First-principles data

| Crystal | Space group | System | Functional | Remark | Result |
|---|---|---|---|---|---|
| amorphous In-Ga-Zn-O (In:Ga:Zn = 4:1:1) | - | H atom (neighbours In at 1.86 Å (which has 5 O), In at 1.90 Å (5 O); nearest O at 2.35 and 2.46 Å) at an O vacancy holding one H (charge 0; as H on metal; the missing O was bonded to 3 In and 1 Ga; nearest metals In at 1.8 Å, In at 1.9 Å, In at 2.5 Å, In at 3.3 Å and In at 3.4 Å) | r2SCAN | a learned potential made the glass; it may ionize in a larger cell; this form is never the stable one in HSE06 | local s spin magnetization inside the PAW sphere 0.005 electrons |
| amorphous InGaZnO4 quenched at 270 K/ps | - | O atom (bonded to 1 In and 2 Ga at 1.81 to 2.13 Å), no defects, quench #1 | r2SCAN with semicore states | such values missed their lab check; a learned potential made the glass | nuclear quadrupole coupling constant C_Q of ¹⁷O 5.69 MHz |
| the reaction CNH* → CN* + H* on Si-terminated C49-TiSi2(021) (axes a < c < b) | - | - | r2SCAN+rVV10//rev-vdW-DF2 | not checked against measurements | ΔE of reaction with adsorbates at infinite separation -0.12 eV |
| Sn(NMe2)4 adsorbed on Si0.5Ge0.5(100), with OH on each dimer's Si and H on its Ge, on alternate sides of the row | - | undissociated, 0.82 molecules/nm² | ωB97M-V//r2SCAN+rVV10 | not checked against measurements; one random arrangement of the alloy; at best metastable, as a reacted form is lower in r2SCAN+rVV10 | adsorption energy, defined as E(adsorbate/surface) − E(surface) − E(free adsorbate) -1.17 eV |
| zinc blende indium antimonide | F-43m | hafnium on the indium site (Hf_In), Δμi = 0 for all elements, relative to the elemental phases | r2SCAN+rVV10 with HSE06 band edges | an unsure finite-size correction; not checked against measurements | formation energy for EF in the middle of the band gap 0.67 eV; favored charge state for the Fermi level at the gap center 1 e |
| α-gallium nitride | - | gallium vacancy (V_Ga), ground-state configuration in each charge state | HSE06 | the spin is unsure; not checked against measurements | P_min (q = +1, EF at VBM), lowest principal value of the elastic dipole tensor Pij (P > 0 for expansion) 7.6 eV; middle principal elastic dipole moment at charge +1, Fermi level at VBM (sign convention: positive expands the crystal) 9.2 eV; elastic dipole tensor, max. principal value (q = +1, EF at VBM, > 0 for expansion) 9.2 eV |
| GaN (wurtzite), Zn content 8.33% and Ti content 8.33% of cation sites | - | (0001) thin film under +2% biaxial strain, one quasirandom Ga40Zn4Ti4N48 supercell | r2SCAN | not checked against measurements | square of the thickness-mode electromechanical coupling factor kt 3.6 % |
| isolated neutral Be–In atom pair | - | lowest-lying state found, central collision (b = 0), energy in the centre-of-mass frame | scalar-relativistic ωB97M-V | not checked against measurements | r_min(E = 1 eV) 1.946 angstrom; r_min(E = 3 eV) 1.722 angstrom; r_min(E = 10 eV) 1.385 angstrom; r_min(E = 30 eV) 1.080 angstrom; r_min(E = 100 eV) 0.798 angstrom; r_min(E = 300 eV) 0.577 angstrom |
| bare (0001)-oriented ruthenium surface | - | C atom (bonded to 3 H and N; one of 4 alike) of intact adsorbed SiMe2(NMe2)2, coverage = 0.99/nm2 | PBEsol ΔSCF on r2SCAN+rVV10 geometries | not checked against measurements | EB(C 1s) + Φ(adsorbate-free surface) − EB(C 1s, C bonded to 3 H and N in SiMe2(NMe2)2 gas) -0.20 eV |
| wurtzite Al0.75Sc0.25N doped with 8.33% B on the cation sites | - | (0001)-oriented film at -3% biaxial strain, single Al32Sc12B4N48 special quasirandom structure, lowest unconstrained polarization-switching path found for 48 formula units | HSE06 on r2SCAN+rVV10 geometries | - | computed Eg (at the transition state) 4.38 eV |
| bare RuAl(110) | - | Si atom (bonded to O and 3 C) of intact adsorbed SiMe3(OH), coverage 1.00 per nm² | PBEsol ΔSCF on r2SCAN+rVV10 geometries | its lab check passed, but had no case like this; the hole is probably overscreened in this small cell | Si 2p3/2 core-level binding energy (CLBE, Fermi-level reference, aligned to one measured peak) 101.35 eV |
| non-crystalline TiO2 with 4.1 surface OH groups per square nanometer | - | reaction EtOH → OEt* + H* (by O-H scission; EtOH = ethanol), simulation cell cross-section 1.46 nm² | r2SCAN+rVV10 | one patch of a glass that a learned potential made; the saddle may be that of another motion | Bader charge of the reacting Ti atom at the transition state 2.33 e; Bader charge of the reacting H atom at the transition state 0.61 e |